Calculations on YCoGa(10-10) [P-62m] (17.9 Å film) with SOGGA yield a workfunction of 3.0 eV.